Calculated properties

Pt6TeSe7 (space group Cm) was studied in HSEsol, where its average DOS within approximately ±0.4 eV of the Fermi level equals 0.265 states/eV per atom.